Computed values

When Zn3Au4Y in R-3m, No. 166 is calculated with DFT (PBEsol), the lattice parameter a is 4.398 Å, the unit-cell edge length c is 25.09 Å, the density is 12.72 g/cc, the average nearest-neighbour interatomic distance is 2.683 Å and the closest atom–atom distance is 2.618 Å.

When an iodine-for-selenium substitution in CdAg2SiS3Se in Cm, No. 8 (1 in 4) is calculated with r2SCAN meta-GGA, the lattice parameter a is 8.102 Å, the length of lattice vector b is 7.841 Å, the unit-cell edge length c is 7.060 Å, the average distance from the dopant site to its nearest neighbor is 2.846 Å and the ΔV_atom/V_atom is 2.022 %.

We ran DFT (PBEsol) on FeNi3 in P63/mmc, No. 194 and found that its lattice parameter a is 4.943 Å and its unit-cell edge length c is 4.008 Å.

When AlIrFe6 in C2/m, No. 12 is calculated with r2SCAN meta-GGA, the lattice parameter a is 7.142 Å, the length of lattice vector b is 4.124 Å, the unit-cell edge length c is 7.180 Å, the density is 9.222 g/cc, the average nearest-neighbour interatomic distance is 2.510 Å and the average distance from Al to its 8 nearest neighbors is 2.535 Å.